Q: What does optB88-vdW give for SbGaPAs [Pm, #6]?
A: The computed bandgap energy is 0.00 eV.

Task: estimate the DFT-PBE result for Au4Cd [R-3m, #166].
Answer: theoretical density 16.17 g/cm^3, ⟨dNN⟩ 2.938 angstrom, unit-cell parameter a 2.989 angstrom, cell parameter along the c axis 35.86 angstrom and mean Cd-site bond distance (CN = 12) 2.980 angstrom

Task: estimate the DFT (LDA) result for Tl3Mg [P63/mmc, #194].
Answer: atomic volume 25.2 Å3/atom

Q: What does DFT-HSE06 give for ordered Si0.5Ge0.25Sn0.25 [P-4m2, #115] (under biaxial strain of +2.4% in the (001) plane)?
A: The computed bandgap energy is 0.54 eV.